Calculated properties

| Formula | Space group | Case | Functional | Remark | Result |
|---|---|---|---|---|---|
| Zr3Au2In | P4/mmm | (110) surface, 8.7 Å film | HSEsol | - | workfunction 4.0 eV |
| Ta$_3$Mo | No. 11 | (010) surface plane, 4.6 Å thick film | r2SCAN+D3(BJ)+SOC | - | workfunction 4.6 eV |
| CuTi$_2$Si$_2$ | No. 12 | - | r2SCAN meta-GGA | - | ΔH$_f$ -0.6 eV per atom |
| TiNi7 | Fm-3m | neutral Ti-on-Ni antisite (next to 12 Ni), 32-atom cell, Ti-rich | HSE06 hybrid DFT | doubtful: it includes the strain energy of another functional's geometry | formation enthalpy -2.6 eV |